formula	theory	oxygen adsorption energy (θ = 1/4 ML) [eV]	differential adsorption energy of oxygen on going from 1/4 to 1/2 monolayer [eV]	ΔE_ads(O, 1/2 → 1 ML) [eV]	change in work function at a coverage of 1/4 monolayer [eV]
oxygen on Cu(111) at +6% strain	HSE06 (VASP, free layers: 2, layers: 4)	-1.78	0.0788	1.24	0.92